Calculated properties

Ti2HfN3 (#164), under biaxial strain of -0.8% in the (11-20) plane | PBEsol | computed E_gap: 0.0 eV
AlIn5Sb6 (#8), ε_[010] = +1.5%, uniaxial | r²SCAN+SOC (remark: doubtful: the gap is so narrow that the bands may be crossed or inverted) | computed E_gap: 0.0 eV
Sc2GaN3 (#164) | r2SCAN | computed E_gap: 1.2 eV
spinel manganese gallate | LDA | computed E_gap: 0.9 eV